Calculated properties

(110)-oriented SrCO₃ surface (Ama2), thickness t = 5.4 Å by PBEsol => ionization energy 5.8 eV
PdSeO3, sheet by PBEsol => ionization energy 4.8 eV
(100)-oriented Ge₉C surface (Imm2), thickness t = 3.8 Å by r²SCAN => ionization energy 5.1 eV
(001)-oriented Ca₂LaSbO₆ surface (P2₁/c), thickness t = 16.5 Å by PBEsol (remark: doubtful: the cells may differ in a second way, such as a distortion that only some of them made, so their differences needn't come from the stated change) => ionization energy 4.5 eV
(110)-oriented KLiZnO₂ surface (C2/m), thickness t = 9.4 Å by HSE06 => ionization energy 4.5 eV
In₃GaSe₄, 2D slab by SCAN (remark: doubtful) => ionization energy 6.2 eV
(112̄0)-oriented InAl₃BAs₅ surface (R3m), thickness t = 3.9 Å by HSE06 => ionization energy 5.7 eV
(001)-oriented GeSi₄ surface (I4₁/amd), d_slab = 20.5 Å, hydrogen termination by LAK => ionization energy 5.0 eV
(001)-oriented VTaO₄ surface (P2₁/c), thickness t = 5.0 Å by r²SCAN => ionization energy 4.9 eV
(010)-oriented CdHg₂S₃ surface (Imm2), thickness t = 12.4 Å by PBEsol => ionization energy 5.8 eV
(100)-oriented InGaNSb surface (Pmn2₁), thickness t = 5.7 Å by HISS (remark: doubtful: this k-mesh is coarse for a metal) => ionization energy 5.6 eV
Ag2InGaTe4 (I-42m), (100) surface, 15.7 Å film by WC => ionization energy 4.4 eV